{"compound": "zinc-blende SZn", "space_group": "No. 216", "system": "vacancy–hydrogen complex (V_S–H_i), charge -1, C2v symmetry", "method": "RPBE at r²SCAN's lattice", "remark": "the cell may be too small", "mean bond length d_H–Zn from the defect H to its 2 nearest Zn atoms (64-atom host supercell, 1×1×1 k-mesh) [Å]": 1.685}